DFT results

Compound, Case, Method, Remark, Stable charge with the Fermi level at the VBM of Si [e], Stable charge with the Fermi level at the CBM of Si [e]
normal Si-Si bond with added hydrogen near the Si(001)/SiO₂ interface in model 2, "1.9 Å deep in Si, measured from interface 1", HISS, one site in one model; shallow levels aren't counted; the passivant doesn't stay bonded at the defect; the defect moves or rebonds away from this site; includes a wider rearrangement of the stack, 1, -1